Computed values

CrCuTe4 (space group P2/m), -3% biaxial strain in the (100) plane / MACE-MPA-0 (machine-learned potential) / energy relative to the unstrained structure: 9.162 meV atom⁻¹ / mean biaxial stress (tension positive): -1.812 GPa
B1 BaO, under +4.5% shear between [001] and [110] / DFT (LDA) / energy relative to the unstrained structure: 4.568 meV atom⁻¹ / σ_shear: 1.598 GPa